Computed values

Crystal, Space group, System, Functional, Work function [eV]
orthorhombic Mo-Ga compound MoGa2, #70, (001) face, r²SCAN+rVV10, 4.32
inverse Heusler Fe2CoSi, F-43m, (110) surface, r2SCAN, 4.78
tetragonal Ti-Ta-Os compound Ti5TaOs4, #123, (110) face, r2SCAN, 4.61
monoclinic silver bismuth telluride (Ag3BiTe4), #12, (110) face, r²SCAN+rVV10, 5.12
monoclinic lanthanum iridium oxide (La4IrO7), #12, (100) face, r2SCAN, 1.36
orthorhombic manganese iron boride (MnFe2B4), #71, (105) face, PBEsol, 5.14
HfZrC, C2/m, (31-1) surface, PBEsol, 3.72
tetragonal ThMo2Si2C, #123, (103) face, r2SCAN, 3.62
orthorhombic Zr-Ni-Zn compound ZrNiZn4, #63, "(112) face, nonmagnetic calculation", r2SCAN, 4.32
hexagonal ScRuSi, -, (10-10) face, r2SCAN, 3.94
Fe8Co2Ga, C2/m, (010) surface, r2SCAN, 3.83
orthorhombic Zr-Ru-Zn compound ZrRuZn4, #63, (112) face, r2SCAN, 4.34
tetragonal V-Mn-Os compound V5Mn4Os, #123, (103) face, r2SCAN, 4.09
tetragonal Mn-Ga compound Mn2Ga5, #127, (210) face, r2SCAN, 4.40
DyPd15Sn4, P4/mmm, (113) surface, r2SCAN, 4.48
Zr2Ir, I4/mcm, (211) surface, r2SCAN, 3.94